Calculations on a sheet of 3R-MoTe2 (space group R3m) (1 layer) with r²SCAN yield a calculated VBM–CBM gap of 1.2 eV. In experiments on MoTe2 (phase not stated), the optical gap is 1.1 eV (monolayer, approximate optical transition energy).
Calculations on the Cu2 Hf1 Sc1(110) surface (space group P4/mmm) (11.3 Å thick film) with GGA-PBEsol yield an average nearest-neighbor distance ⟨dNN⟩ of 2.667 Å, a height difference between the highest and lowest nuclei in the film of 9.324 Å and a smallest interatomic separation of 2.621 Å.
With GGA-PBE, we obtain for the ordered Ta0.5Nb0.5P(100) surface (space group Imm2) (5.0 Å thick film) a workfunction of 4.5 eV.
With GGA-PBE, we obtain for Ni1 Pt1 Si2 (space group Pmn2_1) a unit-cell edge length a of 3.523 Å, a b of 5.403 Å and a c of 5.836 Å.
Calculations on the neutral Sb self-interstitial in Bi1 Li2 O6 Sb1 (space group R3) (40-atom simulation cell) with GGA-PBEsol yield a largest host-atom relaxation distance of 3.072 Å.
With LAK, we obtain for a neutral Ni antisite on the Si site (10-fold site) in Ni1 Si4 Ti1 (space group R-3m) (24-atom simulation cell) a DOS within ~0.4 eV of EF of 0.340 states/eV per atom.
With mBJ, we obtain for LiGeTaO5 (space group Pnma) (remark: doubtful) an electron band mass of 1.55 m₀.
With GGA-PBEsol, we obtain for the (110) surface of Heusler MnNi2Sb (space group Fm-3m) (8.4 Å film) an average nearest-neighbor distance ⟨dNN⟩ of 2.498 Å, a height difference between the highest and lowest nuclei in the film of 7.188 Å and a smallest interatomic separation of 2.457 Å.
With GGA-PBE, we obtain for normal spinel Al2MgO4 a calculated VBM–CBM gap of 5.1 eV.
With GGA-PBEsol, we obtain for Cs3Sn2PbBr9 (space group P-3m1) a formation energy of -1.4 eV atom⁻¹.
Calculations on the (0001) surface of Sc2O3 (space group P-3m1) (22.2 Å film) with rSCAN yield an ionization potential (IP) of 7.2 eV.
With rev-vdW-DF2, we obtain for a slab cut parallel to the (100) plane of Ge2 Si2 Ta1 W1 (around 8 Å in thickness, indices relative to the ordered structure's axes) a workfunction of 4.5 eV.